Computed values

hcp iron (P6_3/mmc)
functional: WC
density of states within about 0.2 eV of the Fermi level: 1.170 states/eV per atom

Al1 C2 Mg1 Zr4 (P-6m2)
functional: PET-OMat-S (machine-learned potential)
volume: 18.2 Å³/atom

Bi1 Ru1 Ti1 (P-62m), at 2 GPa
functional: RPBE
volume: 19.2 Å³/atom

Y3Co13C2 (P6/mmm)
functional: PBE
magnetic moment: 0.70 μB/atom

MoCo3 (Pm-3m), on the lattice of TaCo3
functional: PBEsol
remark: without LO-TO splitting
highest zone-center phonon: 224 cm-1

O3 Ru1 Ti1 (R3c), at 10 GPa
functional: r2SCAN
change in volume: -3.850 %

1T-hafnium diselenide, (0001)-plane biaxial strain: +0.5%
functional: HSE06
calculated band gap: 0.91 eV
measured: unstrained HfSe2 (CdI2 type, P-3m1): band gap 1.13 eV (indirect, optical absorption)

GaAlP2 (P-4m2)
functional: GFN1-xTB (tight binding)
bulk modulus: 69 GPa

K2CuF4 (potassium tetrafluorocuprate(II)) (P2_1/c)
functional: PBE
calculated band gap: 1.41 eV

WGe2 (tungsten digermanide) (I4/mmm)
functional: PBEsol
lowest optical phonon at the zone centre (negative if imaginary): 171.1 cm⁻¹

ordered Ge0.5Si2.5N4 (I-4), (110) biaxial strain, ε_∥ = +2%, ε_⊥ = 0
functional: SevenNet-l3i5+D3(BJ) (machine-learned potential)
energy relative to the unstrained cell: 14.13 meV/atom
mean in-plane stress, positive in tension: 11.02 GPa

CaHfS3 (calcium hafnium sulfide) (P3m1)
functional: PBEsol
formation energy: -1.63 eV/atom